DFT results

HfO2 (010) [Pbca]/orthorhombic AlGaN2 (100) [wurtzite (11-20)] interface by r2SCAN+rVV10 => W_sep 4.65 J/m², closest atomic contact across the interface 1.78 angstrom, dipole potential step across the interface 0.742 eV
cubic SrTiO3 (100)/tetragonal Ga2AsP (001) [zincblende (100)] interface, fit 3 by r2SCAN+rVV10 => W_sep 1.40 J/m², closest atomic contact across the interface 1.87 angstrom, dipole potential step across the interface -0.356 eV